Simulation summary

Task: estimate the r²SCAN+rVV10 with HSE06 band edges result for the Ge (100) [Fd-3m]/CdZnTe2 (001) [P-4m2] [zincblende (100)] interface.
Answer: valence offset (film less substrate) 1.01 eV and conduction offset (film less substrate) 0.15 eV

Q: What does r²SCAN+rVV10 give for the Ag (111)–litharge-type PbO (001) interface?
A: The spacing is 2.86 Å.

Task: estimate the r²SCAN+rVV10 result for LaZn (100) [Pm-3m]/ZnGa2Te4 (100) [I-4].
Answer: shortest distance across 2.75 Å and interface dipole -1.92 eV

Task: estimate the r²SCAN+rVV10 result for AlInN2 (100) [Pmc21] [wurtzite (11-20)]/Sr2TiO4 (001) [I4/mmm].
Answer: work of separation 2.35 J/m², shortest distance across 1.94 Å and interface dipole 4.51 eV

Q: What does r²SCAN+rVV10 give for bilayer MoMnTeO6 (remark: this method failed a lab check: normal stiffness)?
A: The normal stiffness is 114.5 GPa/nm.

Task: estimate the DFT (r2SCAN) result for crystalline Pt3Ti/amorphous ZrO2 (remark: a learned potential made the glass; this method failed its lab check).
Answer: effective work function 4.380 eV

Task: estimate the r²SCAN+rVV10 result for Cu (111) [Fm-3m]/Co2MnSn (111) [Fm-3m].
Answer: work of separation 3.62 J/m², shortest distance across 2.24 Å and contact potential 0.96 eV

Q: What does r²SCAN+rVV10 give for monolayer PtSe2 on Sb(01-12)?
A: The unrelaxed work of separation is 0.402 J/m², the spacing is 3.122 Å, the work function of the contact is 4.283 eV and the change of vacuum level on adding the sheet is 0.457 eV.

Task: estimate the hybrid DFT (HSE06) result for Cl (interstitial) at the boundary between the Si0.5Ge0.5 layer and the underlying Si(110) (1.19 × 10¹⁴ atoms per square centimeter) (remark: the alloy is an ordered stand-in).
Answer: energy relative to the main interface site (as an interstitial, in the interior of Si) 0.19 eV, energy relative to the main interface site (as an interstitial, in the interface) 0.00 eV and energy relative to the main interface site (as an interstitial, in the interior of Si0.5Ge0.5) -0.03 eV

Task: estimate the r²SCAN with HSE06 band edges result for a Mo2B contact to Ge (111) (remark: this method failed its lab check).
Answer: electron barrier 0.35 eV and hole barrier 0.30 eV

Task: estimate the r²SCAN+rVV10 result for P6/mmm YSi2(10-10) on Pnma PbCl2(100).
Answer: shortest distance across 2.79 Å and interface dipole -0.20 eV

Q: What does r²SCAN with HSE06 band edges give for a NbGe2 contact to c-BN (001) (remark: this method failed its lab check)?
A: The electron barrier is 2.76 eV and the hole barrier is 3.02 eV.

Task: estimate the DFT (r2SCAN) result for an IrSn2 contact to c-BN (110).
Answer: interface energy 3.70 J/m²

Q: What does r²SCAN+rVV10 with HSE06 band edges give for the PdHg (111) [P4/mmm]/CaO (100) [Fm-3m] contact (remark: this method failed a lab check: a barrier's change between two metals on one substrate)?
A: The electron barrier is 2.93 eV and the hole barrier is 2.39 eV.

Q: What does r²SCAN+rVV10 give for BN (110) [F-43m]/Ni (110) [Fm-3m] (remark: an idealized interface; this method failed its lab check)?
A: The inverse interface capacitance with frozen ions is -1.7 m²/F and the added equivalent oxide thickness with frozen ions is -0.6 Å.

Q: What does DFT (r2SCAN) give for a Ti3Pt contact to diamond (110)?
A: The interface energy is 2.75 J/m².

Q: What does r²SCAN+rVV10 give for Cmcm VB(001) on Imma NiFe2O4(100) [spinel (110)]?
A: The shortest distance across is 1.74 Å.

Q: What does r²SCAN+rVV10 give for P213 CoSi(110) on P21/c As2Se3(010) (remark: this method failed a lab check: work of separation)?
A: The work of separation is 0.82 J/m².

Task: estimate the r²SCAN+rVV10 with HSE06 band edges result for the GaSb (110) [F-43m]/SnSe (100) [Pnma] interface.
Answer: valence offset (film less substrate) 1.06 eV and conduction offset (film less substrate) 0.70 eV

Task: estimate the r²SCAN with HSE06 band edges result for a NbO contact to Ga2AsP (110) (remark: this method failed its lab check).
Answer: electron barrier 0.97 eV and hole barrier 0.84 eV

Q: What does dielectric-dependent PBE0 give for a SiGe3 channel with an amorphous Ta0.8Ba0.2O2.2 dielectric (remark: a learned potential made the glass; this method failed its lab check)?
A: The theoretical insulator gap is 5.702 eV.

Task: estimate the r²SCAN with HSE06 band edges result for an Au3Zn contact to c-BN (001) (remark: this method failed its lab check).
Answer: electron barrier 3.14 eV and hole barrier 2.64 eV

Q: What does r²SCAN+rVV10 with HSE06 band edges give for the Li2Se (110) [Fm-3m]/PrOBr (001) [P4/nmm] interface (remark: 4f levels left out)?
A: The valence offset (film less substrate) is 2.05 eV and the conduction offset (film less substrate) is 0.35 eV.

Task: estimate the r²SCAN with HSE06 band edges result for a Ni2Si contact to Si (001), with segregated Te (remark: this method failed its lab check).
Answer: electron barrier 0.35 eV and hole barrier 0.76 eV

Q: What does DFT (r2SCAN) give for a VNi2 contact to ZnTe (001)?
A: The interface energy is 1.33 J/m².

Task: estimate the r²SCAN+rVV10 result for the Mo (110)–anti-rutile-type Ti2N (110) interface.
Answer: work of separation 3.84 J/m², work of adhesion (at most twice the metal's surface energy) 3.84 J/m², contact angle 82 degrees and spacing 1.73 Å

Q: What does hybrid DFT (HSE06) give for O interstitial at the TiSi/Si interface with TiSi(111) ∥ Si(001) (1.12 × 10¹⁴ atoms per square centimeter) (remark: another sort of site lies lower; this method puts another site lower; an idealized interface; the same calculation in r2SCAN failed its lab check)?
A: The segregation energy (from the interior of Si) is -0.55 eV, the segregation energy (from the interior of TiSi) is -1.92 eV, the partition energy (inside TiSi less inside Si) is 1.37 eV and the shift of the electron barrier (doped less clean) is 0.02 eV.

Q: What does HSE06+SOC give for the GaSb/Al0.8125Ga0.1875Sb interface on a (001) GaSb substrate?
A: The electron barrier from the first layer into the second is 0.417 eV, the hole barrier from the first layer into the second is 0.365 eV, the theoretical first layer's gap is 0.589 eV and the theoretical second layer's gap is 1.371 eV.

Q: What does r²SCAN with HSE06 band edges give for a CoAl contact to β-Ga2O3 (001) (remark: this method failed its lab check)?
A: The electron barrier is -0.03 eV and the hole barrier is 4.22 eV.

Task: estimate the r²SCAN+rVV10 result for Fdd2 Ba3P4(010) on R-3m SmSI(0001).
Answer: work of separation 0.26 J/m², shortest distance across 3.60 Å and interface dipole -0.88 eV

Q: What does r²SCAN+rVV10 give for Gd2O3 (110) [Ia-3]/ZnTe (110) [F-43m]?
A: The work of separation is 0.54 J/m², the shortest distance across is 1.89 Å and the interface dipole is -1.14 eV.

Task: estimate the r²SCAN+rVV10 result for WTeSe on Bi2Se3 (remark: unreliable, as it has next to no gap).
Answer: binding energy 15.50 meV/Å², spacing 3.411 Å and interface dipole -0.089 eV